Computed values

[PW91] ZrTaC2 (P-3m1): electronic density of states near the Fermi level (within about 0.4 eV) = 0.257 states/eV per atom
[DFT (r2SCAN)] W2Ta2STe7 (Cm) (remark: doubtful): electronic density of states near the Fermi level (within about 0.4 eV) = 0.457 states/eV per atom
[DFT (r2SCAN)] TaNbC2 (P-3m1): electronic density of states near the Fermi level (within about 0.4 eV) = 0.326 states/eV per atom
[DFT (LDA)] Tl2VCS (P-6m2), alternating spin-up and spin-down (10-10) planes: electronic density of states near the Fermi level (within about 0.4 eV) = 0.593 states/eV per atom, energy relative to the ferromagnetically initialized configuration = 1.94 meV per V atom
[DFT (PBEsol)] Co5Pd3SiGe3 (P3m1): electronic density of states near the Fermi level (within about 0.4 eV) = 0.796 states/eV per atom, spin polarisation in the vicinity of the Fermi level = -14.83 %, largest on-site spin moment = 0.612 μ_B
[DFT (PBEsol)] Co3TlN (Pm-3m), NSP calculation: electronic density of states near the Fermi level (within about 0.4 eV) = 1.245 states/eV per atom, energy relative to the ferromagnetically initialized state = 47.53 meV per Co atom
[DFT (PBE)] SrScCu10 (P6/mmm), at a pressure of 4 GPa: electronic density of states near the Fermi level (within about 0.4 eV) = 0.496 states/eV per atom
[DFT (r2SCAN)] MgAg2 (Cmcm): electronic density of states near the Fermi level (within about 0.4 eV) = 0.297 states/eV per atom
[rev-vdW-DF2] TaNbN2 (Pm): electronic density of states near the Fermi level (within about 0.4 eV) = 0.136 states/eV per atom
[DFT (PBE)] NaMg14Nb (P-6m2): electronic density of states near the Fermi level (within about 0.4 eV) = 0.544 states/eV per atom
[WC] Hf3W5N8 (Pmm2): electronic density of states near the Fermi level (within about 0.4 eV) = 0.259 states/eV per atom
[revPBE] MoSTe (F-43m): electronic density of states near the Fermi level (within about 0.4 eV) = 0.717 states/eV per atom